Computed values

## tetragonal MgTiPd in P4/nmm
r2SCAN results
NN Ti–Pd separation: 2.70 angstrom
NN Mg–Pd separation: 2.77 angstrom

## triclinic Na2Ni(C5O5)2·6H2O in P-1
r2SCAN+U+rVV10 results
NN H–O separation: 0.97 angstrom
NN C–O separation: 1.23 angstrom
NN Ni–O separation: 2.01 angstrom
NN Na–O separation: 2.33 angstrom